{"compound": "MgZn8", "space_group": "I4/mmm, tetragonal", "method": "GAM", "N(E) within ~0.2 eV of E_F [states/eV per atom]": 0.337}
{"compound": "B2PAs", "space_group": "P-4m2, tetragonal", "system": "at a pressure of 16 GPa", "method": "DFT (r2SCAN)", "ΔV/V [%]": -8.296}
{"compound": "TiCoGe", "space_group": "P-62m, hexagonal", "system": "-2.4% uniaxial strain parallel to [11-20]", "method": "PET-OMat-S (machine-learned potential)", "mean atomic volume [Å^3/atom]": 13.7}
{"compound": "CdBeSSe", "space_group": "Pmn21", "system": "+0.8% biaxial strain in the (001) plane", "method": "DFT (PBEsol)", "remark": "without LO-TO splitting", "top zone-centre optical mode [cm⁻¹]": 561}
{"compound": "RbAuF6", "space_group": "R-3, rhombohedral", "method": "DFT (PBEsol)", "θ_D from elastic constants [K]": 149.4}
{"compound": "FrLuSe2", "space_group": "R-3m, rhombohedral", "method": "DFT (r2SCAN)", "harmonic average of the effective mass of holes over crystal directions [m0]": 0.438}
{"compound": "As2SnSe5", "space_group": "P1", "method": "PET-OMAD-S+D3(BJ) (machine-learned potential)", "remark": "without LO-TO splitting", "top zone-centre optical mode [cm⁻¹]": 263}
{"compound": "Zn2Mg2SeTe3", "space_group": "R3m", "system": "+2% uniaxial strain along [11-20]", "method": "AM05", "elastic strain energy [meV atom⁻¹]": 2.074, "uniaxial stress (+ tensile, − compressive) [GPa]": 1.018}